First-principles data

| formula | symmetry | case | method | remark | top optical phonon [cm-1] |
|---|---|---|---|---|---|
| rhombohedral AlGaN2 | R-3m | under 1.5 GPa | GGA-PBEsol | without LO-TO splitting | 689 |
| tetragonal NaP3 | I4/mcm | - | r²SCAN+D3(BJ)-ATM | without LO-TO splitting | 798 |